DFT-PBEsol run on KLaTa2O6 (Cmmm), F substituting for O (site 1 of 3), 1 in 18 finished: lattice constant a = 5.694 Å, lattice constant b = 5.691 Å, lattice constant c = 8.058 Å, mean distance from the doped site to its 2 nearest neighbours = 2.116 Å, change in volume per atom = 0.901 %